DFT results

Compound	Space group	Case	Method	Remark	Result
monoclinic VOF<sub>3</sub>	Cm, No. 8	-	r²SCAN+rVV10 shifted to the HSE06 gap	-	n(589 nm) at 37° from c 1.80; b-axis refractive index at 589 nm 1.89; index of refraction at 589 nm along a principal axis tilted 34° from a 1.99
monoclinic GaBa<sub>5</sub>Br<sub>5</sub>	C2/m, No. 12	-	r²SCAN+rVV10	-	volume-normalised absorption cross-section of a small spherical particle in water over 400–700 nm 18 μm²/μm³; volume-normalised absorption cross-section of a small spherical particle in water over 700–1350 nm 12 μm²/μm³
Al1 Bi3 Te6	Cmc2_1, No. 36	-	r²SCAN shifted to the HSE06 gap + SOC	-	calculated E<sub>onset</sub> − E<sub>g</sub> 0.16 eV; energy at which direct absorption first reaches 10 per micrometre 0.80 eV; coefficient of direct absorption for 589 nm light 62 per μm; theoretical maximum power conversion efficiency of a 0.5 μm thick solar cell from direct absorption 10.3 %
Ag1 Cl6 Eu1 K2	R-3m, No. 166	-	r²SCAN+rVV10	-	⟨V<sub>Bader</sub>⟩(K) 25.6 Å^3; ⟨V<sub>Bader</sub>⟩(Ag) 17.3 Å^3; ⟨V<sub>Bader</sub>⟩(Eu) 16.9 Å^3; ⟨V<sub>Bader</sub>⟩(Cl) 34.8 Å^3
tetragonal SnPd<sub>6</sub>Zr	P4/mmm, No. 123	-	DFT (r2SCAN)	-	λ at the reflectance dip 620 nm; reflectance at the dip 57 %
rhombohedral FeCo<sub>2</sub>GeO<sub>6</sub>	R3, No. 146	-	r²SCAN+U	-	electron effective mass for density of states calculations 18 m_e; electron effective density of states (Nc) at 300 K 1.9e+21 cm^-3; gap to the next-higher conduction band in the same spin channel 0.08 eV; hole mass 6.9 m_e; density-of-states mass m<sub>d</sub>* for holes 12 m_e; effective density of states for holes at T = 300 K 1e+21 cm^-3
Sr2MnAlTe5	Cmc21	-	r²SCAN+rVV10	metallic, and in good metals electrons carry most of the heat	bulk-to-shear modulus ratio 1.91; longitudinal sound velocity 2.90 km s⁻¹; transverse acoustic velocity 1.61 km s⁻¹; average sound velocity 1.79 km s⁻¹; Debye temperature 168 K; minimum phonon thermal conductivity 0.34 W/mK
hexagonal Ni<sub>2</sub>Co<sub>3</sub>Y	P6/mmm, No. 191	-	DFT (r2SCAN)	-	saturation magnetization 0.82 T; electron spin polarisation at ε<sub>F</sub> -68 %
Sr3ScSn6	R-3c	119Sn Mössbauer spectrum	DFT (r2SCAN)	-	Sn isomer shift relative to CaSnO<sub>3</sub> or SnO<sub>2</sub> 2.09 mm/s; quadrupole splitting ΔE<sub>Q</sub> of Sn -0.91 mm/s; tin electric field gradient (V<sub>zz</sub>) 10.6 ×10²¹ V/m²; asymmetry parameter of the electric field gradient at Sn 0.48
monoclinic PaPrBa<sub>2</sub>O<sub>6</sub>	P2<sub>1</sub>/c, No. 14	-	DFT (r2SCAN)	-	electron effective mass for density of states calculations 14 m_e; electron effective density of states (Nc) at 300 K 1.3e+21 cm^-3; energy distance from the lowest conduction band to the next 0.00 eV; hole mass 1.9 m_e; density-of-states mass m<sub>d</sub>* for holes 4.7 m_e; effective density of states for holes at T = 300 K 2.5e+20 cm^-3
triclinic C<sub>21</sub>H<sub>23</sub>NO<sub>5</sub>S	P1, No. 1	-	r²SCAN+rVV10	-	mean atomic volume 9.6 A^3/atom
monoclinic RuCdCsBr<sub>6</sub>	C2, No. 5	-	r²SCAN+rVV10	-	conduction-band effective mass along c 7.0 m_e; conduction-band effective mass along the bc-plane normal 44 m_e